crystal & symmetry & theory & remark & result \\
\hline
Cd1 O2 Se2 Sr2 Zn1 & #8 & r2SCAN+D3(BJ) & doubtful: it includes the strain energy of another functional's geometry & formation energy -1.93 eV atom⁻¹ \\
Ni1 Pt1 Ru2 & #99 & DFT (r2SCAN) & - & unit-cell edge length a 2.678 Å; unit-cell parameter c 7.391 Å; crystal density 14.28 g/cm³; average nearest-neighbor distance 2.603 Å \\